Simulation summary

Compound  Space group  Method  Calculated smallest direct gap [eV]
Lu3Se2SF3  R32  HSE06 hybrid DFT  2.682
Ag2O3  Fdd2  HSE06 hybrid DFT  1.909